[r2SCAN+rVV10] Cl/Mo(110) with 3.6 Cl atoms nm⁻² adsorbed on the originally clean surface, simulation cell with a 0.84 nm² cross-section parallel to the surface: average Bader charge, before surface modification, on surface Mo atoms that receive 1 added Cl = -0.07 e, mean Bader charge of surface Mo bonded to 1 added Cl, after modification = 0.13 e, average initial length of the Mo–Mo back bonds left unbroken by the modification, for surface Mo atoms that bond to 1 added Cl = 2.695 Å, mean d(Mo–Mo) of intact back bonds, post-modification, surface Mo with 1 added Cl = 2.711 Å
[r2SCAN+rVV10] Si0.5Ge0.5(100)-(2×1), with one Cl on each dimer atom, after adsorbing 19.6 O per nm², 1.23 nm² cell (remark: a rebuilt layer, which a real surface needn't reach; one random arrangement of the alloy): mean Bader charge of lifted surface Ge bonded to 1 O from the added atoms, before modification = 0.04 e, mean Bader charge after the modification, lifted surface Ge bonded to 1 O of the added atoms = 1.20 e
[r2SCAN+rVV10] initially bare wurtzite ZnO(10-10), after adsorbing 0.7 HCl per nm², 1.34 nm² cell: average Bader charge, before surface modification, on surface Zn atoms that receive 1 added Cl = 1.24 e, mean Bader charge of surface Zn bonded to 1 added Cl, after modification = 1.28 e, average initial length of the Zn–O back bonds left unbroken by the modification, for surface Zn atoms that bond to 1 added Cl = 1.888 Å, mean bond distance from surface Zn carrying 1 added Cl to its back-bonded O neighbors, intact bonds, after modification = 1.970 Å
[r2SCAN+rVV10] fluorinated bixbyite In2O3(111), with 3.4 bridging F per nm², after replacing 1.1 O per nm² by 2 F each, 1.78 nm² cell: average Bader charge, before surface modification, on surface In atoms that receive 1 added F = 1.95 e, mean Bader charge of surface In bonded to 1 added F, after modification = 1.99 e, average intact back-bond distance to F and O prior to modification, for surface In subsequently coordinated by 1 added F = 2.186 Å, mean back-bond length after the modification step for surface indium bearing 1 added F (intact bonds to fluorine and oxygen only) = 2.185 Å